Compound; Space group; System; Theory; Result
tetragonal BaHf2O6Sr; P4/mmm; at p = 6 GPa; r2SCAN meta-GGA; volumetric strain -3.105 %
hexagonal BGaP2; P-6m2; -; DFT-LDA; lowest zone-center optical phonon frequency (negative if imaginary) -220.3 cm⁻¹
cubic B12Th; Fm-3m; at p = 10 GPa; DFT (PBEsol); lowest zone-center optical phonon frequency (negative if imaginary) 267.4 cm⁻¹
trigonal GaN2Sc; P3m1; -; RPBE; electron band mass 0.27 m0
monoclinic HfSe2Te2Zr; P2/m; uniaxial strain ∥ [001]: -1.2%; DFT-LDA; density of electronic states g(E) within roughly 0.2 eV on either side of the Fermi level 0.161 states/eV per atom
orthorhombic Br6CdCs2Pb; Pmm2; -; SevenNet-l3i5 (machine-learned potential); lowest zone-center optical phonon frequency (negative if imaginary) -39.22 cm⁻¹
orthorhombic CoGeNiSi; Pmn2_1; uniaxial strain ∥ [100]: -0.75%; CHGNet 0.3.0 (machine-learned potential); atomic volume 13 Å^3/atom
rhombohedral F4H3K; R-3c; +4.5% axial strain along [1-100] at fixed cross-section; DFT (PBE); "strain energy Es 1.948 meV/atom; tension-positive uniaxial stress 1.486 GPa"